First-principles data

Y5Ru2O12 (space group C2/m) was studied in DFT-HSE06, where its calculated minimum direct band gap equals 2.25 eV.
Within DFT-r2SCAN, Nb2Te (space group C2/m) is found to have a mean atomic volume of 20.9 Å^3/atom.
Ca2BiScO6 (space group P2_1/c) was studied in Boltzmann equation in the hybrid HSE06, where its relative coherence contribution to the lattice thermal conductivity at 300 K (BTE, HSE06) equals 12.97 %, its ratio of κL along the most conductive direction to that along the least conductive at 300 K (Boltzmann transport, HSE06) equals 1.15, its lattice thermal conductivity along the least conductive direction at 300 K (BTE, HSE06) equals 3.86 W/(m·K), its mean fractional phonon linewidth ⟨Γ/ω⟩ at T = 300 K from HSE06 equals 2.6 % and its average κL at 300 K (HSE06, BTE) equals 4.08 W/(m·K).
Within DFT-r2SCAN, Bi2MgSnO6 (space group P2_1/c) is found to have a compression modulus of 146 GPa.
Within DFT-r2SCAN, SrNi5P2 (space group Immm) is found to have an E_f of -0.57 eV per atom.
Within DFT-HSE06, Ba3Sc4O9 (space group R-3m) is found to have a calculated minimum direct band gap of 5.24 eV.
the (210) Rb2Te3 surface (space group Pnma) was studied in DFT-r2SCAN, where its specific surface energy equals 0.18 J/m2.
Sc3PtAl3Ge2 (space group P-62m) was studied in DFT-r2SCAN, where its magnetization M equals 0.00 μB/atom.